Simulation summary

Crystal; Symmetry; Case; Theory; Remark; Surface energy [J/m2]
Ge3Te4; R-3m; (10-17) surface; r2SCAN; -; 0.15
Fe₂IrGa; F4̄3m, #216; (111) facet; r2SCAN; -; 1.94
Sc₃Te; Cmcm, #63; (131) facet; PBEsol; -; 1.14
MoGa₂; P6₂22, #180; (101̄0) facet; r2SCAN; perhaps lowered by a distortion; 1.30
LaMg₂Ni; Cmcm, #63; (130) facet, spin polarisation off; r2SCAN; -; 0.94
Ga2SnO4; Ama2; (001) surface; r2SCAN; may be polar; 1.05
ordered In₀.₁₂₅Al₀.₈₇₅N; Cm, #8; (001) facet; r2SCAN; -; 2.10
In₃₁HfTe₁₆S₃₂; P1, #1; (11̄0) facet; r²SCAN+rVV10; -; 0.48